Simulation summary

Q: What does r2SCAN give for ScIrCuSn (space group F-43m, no. 216)?
A: The wavelength (dip in reflectance) is 390 nm and the reflectance (dip in reflectance) is 38 %.

Q: What does r2SCAN give for Mg3Pt12Sn (space group P4/mmm, no. 123)?
A: The wavelength (dip in reflectance) is 740 nm and the reflectance (dip in reflectance) is 60 %.